Simulation summary

monoclinic Mo2S4Te2W [Cm], +2% uniaxial strain along [010], other dimensions held; PET-OMat-S+D3(BJ) (machine-learned potential); energy difference ΔE with respect to the unstrained lattice 4.466 meV/atom; σ_uniaxial (tensile > 0) 3.485 GPa
hcp cadmium [P6_3/mmc], -1.5% uniaxial strain along [11-20]; MACE-MPA-0 (machine-learned potential); energy difference ΔE with respect to the unstrained lattice 0.741 meV/atom; σ_uniaxial (tensile > 0) -0.728 GPa